Computed values

Q: What does RPBE ΔSCF on r2SCAN+rVV10 geometries give for a surface Ru atom (bonded to H, 6 Al and 4 Ru, and to Si of the adsorbate; 0.1 Å above the adsorbate-free surface's top heavy atom) beside reacted SiHMe3 (split into C2H6Si (on Ru), H (on Ru) and CH3 (on Ru)) on bare RuAl(110) (coverage 1.00 per nm²) (remark: its lab check passed, but had no case like this; its calibration, in a metal, may not carry over; other products may be lower)?
A: The Ru 3d5/2 core-electron binding energy (CEBE) from E$_F$ on a scale anchored to one measured line is 279.08 eV.

Task: estimate the RPBE ΔSCF on r2SCAN+rVV10 geometries result for a surface Ru atom (bonded to H and 9 Ru; level with the adsorbate-free surface's top heavy atom; one of 2 alike) beside reacted MeCHO (split into C2H3O (on Ru) and H (on Ru)) on clean Ru(0001) (adsorbed at a surface density of 0.99 × 10¹⁴ per cm²) (remark: other products may be lower).
Answer: Ru 3d5/2 core-electron binding energy (CEBE) from E$_F$ on a scale anchored to one measured line 279.62 eV and Ru 3d5/2 binding energy shift relative to the substrate peak -0.37 eV